Computed values

According to r2SCAN+U, In2MnSbO8 (space group Cmmm, orthorhombic) has a L* of 49, an a* of -3, a CIE b* of -1 and a CIELAB chroma C* of 3.
According to r2SCAN, Ti3RhIr2 (space group P4/mmm) has a N(EF) with SOC of 0.89 per eV per atom and an E_coh (SOC) of 6.22 eV/atom.
At the r2SCAN level, ABW-type LiZnPO4·H2O shows a density ρ of 2.88 g/cm³. When it is measured, the density is 2.86 g/cm³ (zeolite ABW type, powder, 298 K, calculated from X-ray cell, X-ray Rietveld refinement).
At the r2SCAN level, La2Rh2In (space group P4/mbm) shows a ρλ figure of merit along the worst transport axis of 32.1 ×10⁻¹⁶ Ω m².